[r²SCAN+D3(BJ)] GeSiC2 [P-6m2], at 4.5 GPa: V/N = 13 Å³ per atom
[rVV10] AuPS2 [Cm]: V/N = 23 Å³ per atom
[MACE-MPA-0+D3(BJ) (machine-learned potential)] ZnCdMg2O4 [I-42m], biaxial ε∥ = +0.8%, (001) plane: V/N = 13 Å³ per atom
[PET-OMAD-S+D3(BJ) (machine-learned potential)] ε-InSe [P-6m2]: V/N = 27 Å³ per atom